- Re₂VKO₈ (space group P-3m1): PBE+U magnetic moment 0.2 μB per atom
- VHI (space group P6₃/mmc): PBE volume 24 Å³ per atom